First-principles data

Calculations on the reaction Ru(EtCp)2 → C14H17Ru* + H* (by C-H scission; Ru(EtCp)2 = bis(ethylcyclopentadienyl)ruthenium) at a full inhibitor layer of trimethoxy(propyl)silane (bound by Si(nPr)(OMe)3 → SiC5H13O2* + CH2O* + ½ H2; 2.0 per nm²), less one molecule per cell, on bare W(110) (1.48 nm² cell) with r2SCAN+rVV10 (remark: the reference layer relaxed to a lower form) yield a r‡(C–H) for the reacting atoms of 1.47 Å, a r‡(H–W) for the reacting atoms of 1.82 Å and a r‡(C–W) for the reacting atoms of 2.27 Å.

With harmonic transition-state theory on rev-vdW-DF2, we obtain for SiClI₃* ⟶ SiI₃* + Cl* at the Si-terminated (011) facet of PtSi (lattice constants b < a < c) (remark: this method missed its lab check on barriers; the path may rise further; it probably has a faster way to split; only an estimate, as no saddle converged) a log10 of the fraction of gas-phase collisions with the surface that lead to reaction at 300 °C of 0.0.

Calculations on Cu at the Σ13 (431)[-111] symmetric tilt grain boundary in bcc Mo (substituting for Mo, 3.95 solute atoms per nm²) with LAK + Landauer transport (remark: the same calculation in r2SCAN missed its lab check on pure metals' clean boundaries; may not be converged) yield a solute-induced increase in specific grain boundary resistance of 0.044 fΩ m², a resistance-area product of 0.907 fΩ m², an average probability of electron reflection of 50.8 % and a ballistic Landauer conductance per unit area of 0.5599 ×10¹⁵ S/m².

Calculations on an O atom (neighbours Zn at 1.99 Å (which has 4 O), Zn at 2.06 Å (5 O), In at 2.10 Å (5 O), In at 2.19 Å (4 O); 3.26 Å from the defect) at an O vacancy (charge +1; the missing O was bonded to 2 In and 2 Zn; nearest metals In at 2.0 Å, Zn at 2.1 Å, In at 2.5 Å, Zn at 2.6 Å and Zn at 3.4 Å) in amorphous indium-zinc oxide (1:5 In:Zn) with HSE06 on r2SCAN geometries (remark: a learned potential made the glass; it may ionize in a larger cell; this form is never the stable one in HSE06) yield an integrated s spin density within the atom's PAW sphere of 0.010 electrons and an on-site p spin magnetisation within the PAW radius of 0.051 electrons.